{"compound": "Pd(001)/YF3(111)", "method": "r²SCAN+rVV10 with HSE06 band edges", "electron barrier [eV]": 4.74}
{"compound": "film of YGe on Ga2AsSb(001)", "method": "r²SCAN with HSE06 band edges", "remark": "this method failed its lab check", "electron barrier [eV]": -0.15, "hole barrier [eV]": 0.56}
{"compound": "Sb in place of Si at the interface of TiSi(101) on Si(001)", "system": "1.69×10¹⁴ per cm²", "method": "r2SCAN meta-GGA", "remark": "a nearly equal site gives another shift; an idealized interface; this method failed its lab check", "electron barrier [eV]": 0.10, "hole barrier [eV]": 0.68}
{"compound": "SiC(110) (F-43m) with a hexagonal MgB2(10-11) overlayer", "method": "r²SCAN+rVV10 with HSE06 band edges", "remark": "this method failed a lab check: a barrier's change between two metals on one substrate", "electron barrier [eV]": -0.05, "hole barrier [eV]": 2.28}
{"compound": "rhombohedral ScBO3(10-14) with an AuCu3-type TmIn3(100) overlayer", "method": "r²SCAN+rVV10 with HSE06 band edges", "remark": "this method failed a lab check: a barrier's change between two metals on one substrate; 4f levels left out", "electron barrier [eV]": 1.36, "hole barrier [eV]": 4.96}
{"compound": "Lu on CdS(0001)", "method": "r²SCAN with HSE06 band edges", "remark": "this method failed a lab check: a barrier's change between two contacts on one III–V crystal; this method failed a lab check: a barrier's change between two nitrides or other such compounds on Si or Ge", "electron barrier [eV]": 0.07, "hole barrier [eV]": 2.10}
{"compound": "film of TiSi on H-terminated diamond(110)", "method": "r²SCAN with HSE06 band edges", "remark": "this method failed its lab check", "electron barrier [eV]": 4.77, "hole barrier [eV]": 0.53}
{"compound": "Cu(111)/Sr2TiO4(001)", "method": "r²SCAN+rVV10 with HSE06 band edges", "electron barrier [eV]": 0.81}
{"compound": "MoIr on ZnO(0001)", "method": "r²SCAN with HSE06 band edges", "remark": "this method failed its lab check", "electron barrier [eV]": 0.64, "hole barrier [eV]": 1.86}
{"compound": "amorphous Ga2Ti2O7 deposited on GaN", "method": "r²SCAN with hybrid band edges", "remark": "a learned potential made the glass; this method failed a lab check: barrier for electrons", "electron barrier [eV]": 1.292}
{"compound": "Pt(111)/rutile-type GeO2(101)", "method": "r²SCAN+rVV10 with HSE06 band edges", "electron barrier [eV]": 1.02}
{"compound": "film of LuB2 on 3C-SiC(110)", "method": "r²SCAN with HSE06 band edges", "remark": "this method failed its lab check", "electron barrier [eV]": 0.83, "hole barrier [eV]": 1.39}
{"compound": "amorphous SiO2 on InAs", "method": "r²SCAN with hybrid band edges", "remark": "a learned potential made the glass; this method failed its lab check", "electron barrier [eV]": 5.046, "hole barrier [eV]": 4.548}
{"compound": "Cd(0001) on SrSnO3(001) (orthorhombic perovskite structure)", "method": "r²SCAN+rVV10 with HSE06 band edges", "electron barrier [eV]": 0.29}
{"compound": "tetragonal BaSrTi2O6(110) [perovskite (100)] with a hexagonal WC(10-10) overlayer", "method": "r²SCAN+rVV10 with HSE06 band edges", "remark": "this method failed a lab check: a barrier's change between two metals on one substrate", "electron barrier [eV]": 1.40, "hole barrier [eV]": 1.90}
{"compound": "Bi(0001)/MgO(110)", "method": "r²SCAN+rVV10 with HSE06 band edges", "electron barrier [eV]": 3.57}
{"compound": "P4/mmm BaNb4O6(001) on P63/mmc InSe(0001)", "method": "r²SCAN+rVV10 with HSE06 band edges", "remark": "this method failed a lab check: a barrier's change between two metals on one substrate", "electron barrier [eV]": -0.61, "hole barrier [eV]": 1.73}
{"compound": "Zn(0001)/InTaO4(010)", "method": "r²SCAN+rVV10 with HSE06 band edges", "electron barrier [eV]": 1.65}
{"compound": "film of YIn3 on 3C-SiC(001)", "method": "r²SCAN with HSE06 band edges", "remark": "this method failed its lab check", "electron barrier [eV]": 0.43, "hole barrier [eV]": 1.79}
{"compound": "film of CaSi on AlN(000-1)", "method": "r²SCAN with HSE06 band edges", "remark": "this method failed its lab check", "electron barrier [eV]": 3.48, "hole barrier [eV]": 2.13}
{"compound": "amorphous Al0.6Zr0.4O1.7 deposited on 1L-MoSe2", "method": "r²SCAN with hybrid band edges", "remark": "a learned potential made the glass; this method failed its lab check", "electron barrier [eV]": 1.943, "hole barrier [eV]": 2.895}
{"compound": "hexagonal ZnO(11-20) with a cubic LaH2(110) overlayer", "method": "r²SCAN+rVV10 with HSE06 band edges", "remark": "this method failed a lab check: a barrier's change between two metals on one substrate", "electron barrier [eV]": -0.50, "hole barrier [eV]": 3.02}
{"compound": "R-3m Y2C(10-14) on Fd-3m La2Hf2O7(110)", "method": "r²SCAN+rVV10 with HSE06 band edges", "remark": "this method failed a lab check: a barrier's change between two metals on one substrate", "electron barrier [eV]": 1.44, "hole barrier [eV]": 4.46}
{"compound": "film of Ti5Si3 on CdSe(0001)", "method": "r²SCAN with HSE06 band edges", "remark": "this method failed a lab check: a barrier's change between two contacts on one III–V crystal; this method failed a lab check: a barrier's change between two nitrides or other such compounds on Si or Ge", "electron barrier [eV]": -0.88, "hole barrier [eV]": 2.29}
{"compound": "film of Ti on CdSe(0001)", "method": "r²SCAN with HSE06 band edges", "remark": "this method failed a lab check: a barrier's change between two contacts on one III–V crystal; this method failed a lab check: a barrier's change between two nitrides or other such compounds on Si or Ge", "electron barrier [eV]": -0.52, "hole barrier [eV]": 1.93}
{"compound": "P63/mmc V2AlC(0001) on C2/m Sb2AsS2(20-1)", "method": "r²SCAN+rVV10 with HSE06 band edges", "remark": "this method failed a lab check: a barrier's change between two metals on one substrate", "electron barrier [eV]": 0.38, "hole barrier [eV]": 0.23}
{"compound": "trigonal Mg4Ta2O9(0001) with a cubic YMg(111) overlayer", "method": "r²SCAN+rVV10 with HSE06 band edges", "remark": "this method failed a lab check: a barrier's change between two metals on one substrate", "electron barrier [eV]": 0.65, "hole barrier [eV]": 5.24}
{"compound": "trigonal CaZn2P2(0001) with a hexagonal Hf5Si3(0001) overlayer", "method": "r²SCAN+rVV10 with HSE06 band edges", "remark": "this method failed a lab check: a barrier's change between two metals on one substrate", "electron barrier [eV]": 0.51, "hole barrier [eV]": 0.98}
{"compound": "TiAl3 on GaN(10-10)", "method": "r²SCAN with HSE06 band edges", "remark": "this method failed its lab check", "electron barrier [eV]": 0.52, "hole barrier [eV]": 2.63}
{"compound": "Pnma IrSi(011) on Cmcm InPO4(010)", "method": "r²SCAN+rVV10 with HSE06 band edges", "remark": "this method failed a lab check: a barrier's change between two metals on one substrate", "electron barrier [eV]": 1.92, "hole barrier [eV]": 2.61}
{"compound": "amorphous Ge0.8Ba0.2O1.8 deposited on GaN", "method": "r²SCAN with hybrid band edges", "remark": "a learned potential made the glass; this method failed a lab check: barrier for electrons", "electron barrier [eV]": 1.199}
{"compound": "K(110)/CaF2(110)", "method": "r²SCAN+rVV10 with HSE06 band edges", "electron barrier [eV]": 2.08}